DFT-LDA predicts that Ag_{Si} in B20 cobalt monosilicide (with 12.5% silver) has a computed occupied-unoccupied gap of 0.000 eV.

MN12-SX predicts that Pd_{Ge} in strontium orthogermanate in #14 (on 1 of 4 sublattice sites) has a computed occupied-unoccupied gap of 2.201 eV.

mBEEF predicts that Hf_{In} (site 2 of 2) in Al2In2BAs5 in #160 (on 1 of 8 sublattice sites) (remark: doubtful: the moment doesn't fit the electron count, so bands are partly filled on this k-mesh) has a computed occupied-unoccupied gap of 0.000 eV.

rMS-RPBEl gives F_{i}× in Al2Ga3In3Sb8 in #8 (cell size N_atoms = 48) a computed occupied-unoccupied gap of 0.000 eV.

r2SCAN meta-GGA predicts that Bi_{Sb} (site 2 of 2) in CaSb in #189 (on 1 of 18 sublattice sites) has a computed occupied-unoccupied gap of 0.000 eV.

r2SCAN meta-GGA predicts that V_{P}× (next to 4 Ga) in AlGa3P4 in #24 (cell size N_atoms = 32) has a computed occupied-unoccupied gap of 0.000 eV.

DFT (PBEsol) gives Hg_{Zn} (site 3 of 3) in Zn3Cd3S4Te2 in #156 (on 1 of 12 sublattice sites) a computed occupied-unoccupied gap of 0.119 eV.

GW (G0W0@r²SCAN) gives V_{C}× in AgNCO in #11 (cell size N_atoms = 32) a computed occupied-unoccupied gap of 2.188 eV.

MS-B86bl gives Cu_{Mg} in barium magnesium fluoride in #63 (on 1 of 4 sublattice sites) a computed occupied-unoccupied gap of 1.480 eV.

DFT (PBEsol) predicts that Ga_{Ge} (site 4 of 5) in Ge15Si in #42 (on 1 of 30 sublattice sites) has a computed occupied-unoccupied gap of 0.000 eV.

r2SCAN meta-GGA gives Si_{In} (next to 1 As and 3 Sb) in Ga2In3AsSb4 in #1 (on 1 of 9 sublattice sites) a computed occupied-unoccupied gap of 0.000 eV.

revPBE0 gives a neutral In vacancy in In2PbMnCl6 in R-3 (30-atom cell) a computed occupied-unoccupied gap of 0.000 eV, a M_tot per cell of 14 μB and a maximum spin magnetic moment on a single atom of 4.523 μB.

DFT-LDA gives Zn_{Hg} in HgCd5SeTe5 in #156 (on 1 of 4 sublattice sites) a computed occupied-unoccupied gap of 0.064 eV.

mBEEF predicts that Au_{In} in indium antimonide in #156 (on 1 of 18 sublattice sites) has a computed occupied-unoccupied gap of 0.000 eV.

DFT-LDA predicts that Sb_{Ti} in TiZrBa2O6 in #225 (on 1 of 4 sublattice sites) has a computed occupied-unoccupied gap of 0.000 eV.

DSH gives V_{Lu}× in NbAlLu2O7 in #8 (cell size N_atoms = 33) a computed occupied-unoccupied gap of 4.746 eV, a M_tot per cell of 3 μB and a maximum spin magnetic moment on a single atom of 0.829 μB.

HSE06 hybrid DFT predicts that CaAsN in P21/m has a computed occupied-unoccupied gap of 0.029 eV.

DFT (PBEsol) gives V_{Ti}× (site 1 of 3) in rubidium hexatitanate in #12 (cell size N_atoms = 42) a computed occupied-unoccupied gap of 0.879 eV.

DFT (PBEsol) predicts that Se_{As} in YLi3As2 in #12 (on 1 of 8 sublattice sites) has a computed occupied-unoccupied gap of 0.000 eV.

vdW-DF3-opt2 gives Pb_{In} (next to 3 As and 1 Sb) in GaIn3AsSb3 in #160 (on 1 of 12 sublattice sites) a computed occupied-unoccupied gap of 0.000 eV.

HSE06 hybrid DFT gives V_{O}× in molybdenum oxytrichloride in #5 (cell size N_atoms = 30) a computed occupied-unoccupied gap of 1.249 eV, a M_tot per cell of 8 μB and a maximum spin magnetic moment on a single atom of 1.330 μB.

B3PW91 gives Cl_{Br}× in WCl3Br in #71 (cell size N_atoms = 30) a computed occupied-unoccupied gap of 1.480 eV.

PBE0 gives InBaSb in #62 (remark: doubtful) a computed occupied-unoccupied gap of 0.157 eV.

r2SCAN meta-GGA gives Ga_{Pb} (site 2 of 3) in Pb4SSe3 in #44 (on 1 of 16 sublattice sites) a computed occupied-unoccupied gap of 0.000 eV.